First-principles data

* LuAlSi (lutetium aluminum silicide) (space group No. 63), neutral Al-site vacancy, pure-element reservoirs, 36-atom supercell: HSE06 hybrid DFT (remark: doubtful: it includes the strain energy of another functional's geometry) formation energy 1.72 eV
* MgSn3O4 (magnesium tin oxide), neutral Mg-site vacancy in a sheet, pure-element reservoirs, 32-atom supercell: r2SCAN meta-GGA formation energy 5.04 eV
* Y3PdNiCuAl3 (space group P3), neutral Pd-on-Al antisite, 27-atom cell, from the pure elements: MACE-MPA-0 (machine-learned potential) formation energy -0.13 eV
* FeAs2O (space group No. 26), neutral As-site vacancy (4-fold site), pure-element reservoirs, 32-atom supercell: rVV10 formation energy 0.90 eV
* HgZnSeTe (space group No. 6), neutral Te-site vacancy (next to 3 Hg and 1 Zn), pure-element reservoirs, 24-atom supercell: DFT (PBEsol) formation energy 1.40 eV
* Mg2NiIn8 intermetallic (space group No. 123), neutral interstitial C, pure-element reservoirs, 33-atom supercell: DFT-LDA (remark: doubtful: it includes the strain energy of another functional's geometry) formation energy 2.81 eV
* MgZn5S5Se (space group No. 156), neutral antisite Zn on the Mg sublattice, pure-element reservoirs, 48-atom supercell: DFT (PBEsol) formation energy 1.12 eV
* Zr4InC2S (space group No. 187), neutral C self-interstitial, pure-element reservoirs, 32-atom supercell: DFT-LDA (remark: doubtful: it includes the strain energy of another functional's geometry) formation energy 2.24 eV
* Cu2In intermetallic (space group No. 227), neutral Cu-site vacancy, 24-atom supercell, In-rich conditions: HSE06 hybrid DFT (remark: doubtful: it includes the strain energy of another functional's geometry) formation energy 1.05 eV
* Cd2HgSe2Te (space group No. 8), neutral antisite Te on the Se sublattice (next to 3 Cd and 1 Hg), pure-element reservoirs, 36-atom supercell: r²SCAN+D4 formation energy 0.38 eV
* Mg3Y3Au2Cu intermetallic (space group No. 157), neutral Au-site vacancy, pure-element reservoirs, 27-atom supercell: DFT (PBEsol) formation energy 2.57 eV
* In6AlAs2Sb5 (space group No. 8), neutral antisite In on the Sb sublattice (site 1 of 5), pure-element reservoirs, 42-atom supercell: r2SCAN meta-GGA formation energy 1.58 eV
* W2TiVO8 (tungsten titanium vanadium oxide) (space group No. 44), neutral W-site vacancy (site 1 of 2), pure-element reservoirs, 36-atom supercell: r²SCAN+D3(BJ) (remark: doubtful: it includes the strain energy of another functional's geometry) formation energy 0.15 eV
* Mg3Si2 (space group P4/mbm), neutral Mg interstitial, 40-atom cell, Si-rich: PET-OMAD-S (machine-learned potential) formation energy 1.49 eV
* TaRh2Al intermetallic (space group No. 139), neutral antisite Al on the Rh sublattice, pure-element reservoirs, 32-atom supercell: SCAN (remark: doubtful: it includes the strain energy of another functional's geometry) formation energy 1.89 eV
* Y2PTe (space group No. 166), neutral P-site vacancy, pure-element reservoirs, 28-atom supercell: GAM (remark: doubtful: it includes the strain energy of another functional's geometry) formation energy 2.94 eV
* rubidium hexatitanate (space group No. 12), neutral O-site vacancy (site 3 of 7), pure-element reservoirs, 42-atom supercell: r2SCAN meta-GGA formation energy 5.97 eV
* Sc6As2Te3Se (space group No. 12), neutral Sc-site vacancy (next to 2 As, 1 Se and 3 Te), pure-element reservoirs, 36-atom supercell: OFR2 (remark: doubtful: it includes the strain energy of another functional's geometry) formation energy 1.55 eV
* CdRhF6 (cadmium rhodium fluoride) (space group No. 148), neutral interstitial O, pure-element reservoirs, 32-atom supercell: SevenNet-0 (machine-learned potential) formation energy 1.66 eV
* inverse spinel LiAl5O8, neutral O self-interstitial, pure-element reservoirs, 56-atom supercell: MACE-MPA-0 (machine-learned potential) formation energy 2.64 eV
* CaAsP2 (space group No. 2), neutral Ca-site vacancy, pure-element reservoirs, 32-atom supercell: DFT-LDA (remark: doubtful: it includes the strain energy of another functional's geometry) formation energy 4.11 eV
* MgAu14Al intermetallic (space group No. 123), neutral Au-site vacancy (site 5 of 5), pure-element reservoirs, 32-atom supercell: DFT (PBEsol) formation energy 0.66 eV
* MgLa2Ni3Sb4 (magnesium lanthanum nickel antimonide) (space group No. 115), neutral Ni-site vacancy (5-fold site), pure-element reservoirs, 30-atom supercell: DFT-LDA (remark: doubtful: it includes the strain energy of another functional's geometry) formation energy 0.37 eV
* rorisite (CaFCl) (space group P4/nmm), neutral F vacancy, under +1.2% of biaxial strain in the (001) plane, 24-atom cell, from the pure elements: DFT (PBEsol) formation energy 6.48 eV